Computed values

MS0 gives Ni_Ga in Ag1 Ga1 Ge1 Se4 (I4̄) (on 1 of 5 sublattice sites) a net spin magnetisation per cell of 3 Bohr magnetons and a largest single-site spin moment (m_max) of 1.487 Bohr magnetons.